| Compound | Symmetry | Case | Theory | Remark | Result |
|---|---|---|---|---|---|
| In-Ga-Zn oxide (amorphous, 2:2:1 metal atomic ratio) | - | Ga atom (bonded to 4 O; 3.16 Å from the defect) at interstitial H (charge +1; as a hydroxyl; nearest metals Ga at 2.3 Å, Zn at 2.6 Å, Ga at 2.9 Å, In at 3.1 Å and Ga at 3.2 Å) | HSE06 on r2SCAN geometries | such values missed their lab check; a learned potential made the glass; includes a lasting rearrangement of the glass | C_Q (e²qQ/h) of ⁷¹Ga 20.7 MHz |
| indium gallium oxide (amorphous, 3 In per 1 Ga) | - | In atom (bonded to 6 O; 3.50 Å from the defect) (the higher in coupling of 2 such) at an O vacancy holding two H (charge +2; as one H on metal and a hydroxyl; the missing O was bonded to 1 In and 2 Ga; nearest metals Ga at 1.7 Å, Ga at 2.2 Å, In at 2.4 Å, In at 3.2 Å and Ga at 3.4 Å) | LAK on r2SCAN geometries | such values missed their lab check, which had only other elements; a learned potential made the glass; includes a lasting rearrangement of the glass | nuclear quadrupole interaction constant C_Q(¹¹⁵In) 242 MHz |
| gaseous Mo(NtBu)F | - | name: (tert-butylimido)fluoromolybdenum | ωB97M-V//ωB97X-D3(BJ) | - | contribution of molybdenum 5s atomic orbitals to the molecular orbital holding the excess electron in the relaxed anion 66 %; contribution of molybdenum 4d atomic orbitals to the molecular orbital holding the excess electron in the relaxed anion 30 %; r_rms (added-electron orbital, anion at its optimized geometry) 2.1 Å |
| anatase titanium dioxide | I4_1/amd, No. 141 | vanadium incorporated on the Ti sublattice, lowest-energy configuration for each charge state | hybrid DFT (HSE06) | not checked against measurements | trace of the relaxation volume tensor for q = +1, EF at the VBM -1.6 Å3; relaxation volume in charge state +1 with the Fermi level at the conduction band minimum -1.8 Å3; strain derivative of the defect formation energy, dE_f/dε, for biaxial tension in the (001) plane, q = +1, EF at the VBM 40 meV/%; rate of change of formation energy with axial tensile strain, stress applied along [100] only, charge +1, electron chemical potential at the valence band maximum 16 meV/% |
| Sr3Al2Ge2 | Immm | r2SCAN structure, axes a < b < c | PBEsol + Boltzmann transport with a constant relaxation time | the same calculation in r2SCAN missed its lab check on Hall coefficients for a constant mean free path; so anisotropic that a polycrystal's value can lie far from the mean | ordinary RH (B ∥ a, B → 0, 295 K) 4.00 ×10⁻¹⁰ m³/C; 295 K ordinary Hall coeff. (low field, B along b, − for electrons, + for holes) -2.01 ×10⁻¹⁰ m³/C; weak-field ordinary Hall constant at 295 K for a c-axis field (positive if hole-like) 5.10 ×10⁻¹⁰ m³/C; orientationally averaged weak-field ordinary Hall coefficient at 295 K 2.36 ×10⁻¹⁰ m³/C |
| self-diffusion in the molybdenum crystal lattice | - | - | RPBE | the same calculation in r2SCAN missed its lab check | overall diffusion activation energy (migration plus any defect formation) 3.96 eV |
| O vacancy near the interface of a SiO2 layer on top of Si3N4 | - | 5.2 Å from interface 2 in a-SiO2, coordinated by 2 Si, EF at the a-Si3N4 VBM, chemical potential referenced to O2 molecules | HISS | one site in one model; not checked against measurements | E_f (q = +1) 5.50 eV; E_f (q = 0) 5.74 eV |
| Zr2Si | I4/mcm | - | r2SCAN + defect scattering theory | not checked against measurements; this defect holds the excess only below a site fraction of about 7e-05 at 400 °C | residual resistivity per at.% excess Zr in the dilute limit, with Si vacancies as the compensating defect 23.1 micro-ohm cm |
| the gas-phase reaction Ti(MeCp)(OiPr)3 → Ti(MeCp)(OH)(OiPr)2 + propene | - | - | transition-state theory on ωB97M-V//PBE0-D3(BJ) | not checked against measurements | base-10 logarithm of the high-pressure limiting rate constant (in s⁻¹) at 200 °C -14.7; base-10 logarithm of the high-pressure limiting rate constant (in s⁻¹) at 300 °C -9.8; base-10 logarithm of the high-pressure limiting rate constant (in s⁻¹) at 400 °C -6.3 |
| Al(N(CH3)2)3(ad) + ScBr3(ad) → Al(N(CH3)2)3Br(ad) + ScBr2(ad) on Al3Sc(111) (Al/Sc-terminated) | - | - | optB88-vdW//rev-vdW-DF2 | the same calculation in rev-vdW-DF2 missed its lab check | reaction barrier referenced to the separately adsorbed reactants 1.20 eV |
| the reactant complex of the gas-phase reaction CH3CH2OH + Si(OH)(OSiH3)3 → H2O + Si(OSiH3)3(OCH2CH3) | - | singlet; second reactant: a molecular model of a lone silanol; surface modeled: silica | ωB97M-V//ωB97X-D3(BJ) | not checked against measurements | enthalpy at 298 K with respect to the infinitely separated reactants -35.6 kJ mol⁻¹ |
| the reaction Ru(dmpd)2* + H* → Ru(dmpd)* + Hdmpd* on Ru(10-15) | - | Hdmpd: 2,4-dimethyl-1,3-pentadiene, dmpd: 2,4-dimethylpentadienyl | r2SCAN+rVV10//rev-vdW-DF2 | this method puts whole depositions too far uphill | reaction energy at infinite separation of the adsorbed species -1.75 eV |
| amorphous-phase In2O3 | - | O atom (bonded to 4 In; 2.76 Å from the defect) at interstitial H (charge -1; as a hydroxyl; nearest metals In at 2.4 Å, In at 2.5 Å, In at 2.6 Å, In at 2.8 Å and In at 3.1 Å) | DFT (r2SCAN) | such values missed their lab check; a learned potential made the glass; the structure isn't a minimum in HSE06; metals trap two of the electrons, and in HSE06 such forms are almost never as stable as charge +1; includes a lasting rearrangement of the glass | ¹⁷O C_Q 5.65 MHz; ηQ 0.66 |
| MFM capacitor at 0 V (ferroelectric: tetragonal P4mm PbTiO3 (001), both electrodes: Ir (001)) | - | 17 cation planes thick, ending in TiO2, fcc Ir strained to fit the film, abrupt single-domain model, planes counted from the interface that the polarization points away from | r2SCAN+rVV10 | not checked against measurements | mean QTAIM charge of the cations in cation plane 1 2.20 e; mean QTAIM charge of the cations in cation plane 2 1.44 e; mean QTAIM charge of the cations in cation plane 3 2.30 e; mean QTAIM charge of the cations in cation plane 4 1.43 e; mean QTAIM charge of the cations in cation plane 5 2.30 e; mean QTAIM charge of the cations in cation plane 6 1.43 e |
| In-Ga-Zn oxide (amorphous, 4:2:3 metal atomic ratio) | - | O atom (neighbours Zn at 1.91 Å (which has 4 O), Zn at 2.04 Å (5 O), In at 2.12 Å (6 O)), lower-energy rearrangement of defect-free quenched sample 4, with a broadening of 1 eV, photon energies calibrated to the peak measured for ZnO | LAK with a full core hole on r2SCAN geometries | not checked against measurements; a learned potential made the glass | cross section at the 1st of 3 maxima in the O K-edge NEXAFS spectrum 0.95 Mb; oxygen K-edge photoabsorption cross section at peak 2 of 3 0.45 Mb; σ_abs at the 3rd of 3 O K-edge peaks 0.43 Mb |
| Zr-doped polar orthorhombic HfO2 (Pca2₁) with Zr on 75% of cation sites | - | stress-free, one SQS (Zr24Hf8O64), homogeneous switching, polar layers become spacers and spacers become polar | DFT (PBEsol) | not checked against measurements | end-point energy difference of the switching path (final minus initial) at fixed dopant arrangement 0.0 meV per formula unit; c-axis spontaneous polarization, half the polarization change on switching 54.5 μC cm⁻² |
| chromium interstitial embedded in the layer of an unsupported 2H-WSe2 monolayer | - | - | hybrid DFT (HSE06) | the same atoms are lower as another defect; such values missed their lab check | acceptor ionization energy (0/−) 1.75 eV; (0/−) thermodynamic transition level below the conduction band edge 0.33 eV; position of the 0/-1 defect transition level relative to E_vac -3.72 eV |
| antiparallel bilayer of InSe in AbbA BaaB stacking | - | site letters run upward through the stack, cations lowercase and anions uppercase | HSE06 on r2SCAN+rVV10 geometries | not checked against measurements | calculated bandgap 1.89 eV |
| clean RuAl(110) surface | - | C atom (bonded to H, 2 C and Zr; one of 5 alike) of intact adsorbed ZrCp(NMe2)3, surface coverage 1.00 nm⁻² | r2SCAN on r2SCAN+rVV10 geometries | the hole is probably overscreened in this small cell; a charge-transfer final state, so the main line may lie higher | Q_Bader of C (final state, incl. core-hole charge) -1.28 e; increase in the adsorbate's Bader electron population with the core hole (an overestimate of the charge transfer) 0.78 |
| gas-phase reaction Ti(vinyl)(OMe)3 → TiH(OMe)3 + C2H2 | - | - | PBE0-D3(BJ) | - | transition-state imaginary wavenumber (magnitude) 262 cm-1; d(C-H) of the breaking bond in the transition state 1.915 Å; d(Ti-C) of the breaking bond in the transition state 2.412 Å; r‡(Ti···H), forming 1.726 Å |
| reaction AlH2(iPr-amd)* → AlH2* + iPr-amd* on Al/Ni-terminated NiAl(110) | - | iPr-amd: N,N'-diisopropylacetamidinate | rev-vdW-DF2 | a much lower path may exist; further bonds break past the saddle | Al–N distance in the transition state, breaking bond 3.83 Å; imaginary frequency of the transition state (magnitude, rigid slab) 26 cm-1; Bader charge on the adsorbate in the transition state (net) -0.77 e; zero-point energy contribution to the forward activation barrier -0.13 eV |
| dissociative electron attachment to gas-phase MoClBr3 yielding MoClBr2⁻ + Br | - | - | r2SCAN-D4//ωB97X-D3(BJ) | not checked against measurements | minimum energy thermochemically required for the reaction at 0 K 0.66 eV |
| Chevrel-phase Mo6NaSe8 | - | geometry optimized at the r²SCAN level | PBEsol + Boltzmann transport with a constant mean free path | the same calculation in r2SCAN missed its lab check | ordinary RH (B ∥ a, B → 0, 295 K) 8.56 ×10⁻¹⁰ m³/C; weak-field ordinary Hall constant at 295 K for a c-axis field (positive if hole-like) 0.753 ×10⁻¹⁰ m³/C; orientationally averaged weak-field ordinary Hall coefficient at 295 K 5.96 ×10⁻¹⁰ m³/C |
| isolated Mo atom on substrate-free 1H-MoSe2 single layer with two side-by-side through-thickness Se divacancies | - | adsorption minimum, periodically repeated 77-atom sheet | r2SCAN+rVV10 | - | energy of the highest occupied state referenced to the atom-side vacuum level -5.08 eV; lowest unoccupied molecular orbital (LUMO) energy with respect to the vacuum on the atom's side of the sheet -4.66 eV |